Computed values

Calculations on an I atom (in HfI3; bonded to Hf; accepting an H bond from O; one of 3 alike) of the adsorbed product of the step O-H* + HfI4 → O-HfI3* + HI on α-cristobalite SiO2(101) with 4.9 single silanols per nm² (coverage 0.61 per nm²) with PBEsol ΔSCF on r2SCAN+rVV10 geometries (remark: not checked against measurements; the product may have lower forms) yield an I 3d5/2 XPS chemical shift referenced to the I atom bonded to Hf in the free HfI4 molecule of -0.99 eV. With RPBE ΔSCF on r2SCAN+rVV10 geometries, we obtain for an I atom (bonded to Ti, and to Ru of the surface) of intact adsorbed TiI4 on bare RuAl(110) surface (surface coverage 1.00 nm⁻²) (remark: not checked against measurements; partly dissociated, with a bond stretched by over 18%; at best metastable, as a reacted form is lower) a core-level I 3d5/2 binding-energy shift (relative to I bonded to Ti in gaseous titanium tetraiodide, after adding the adsorbate-free surface's work function) of -1.93 eV.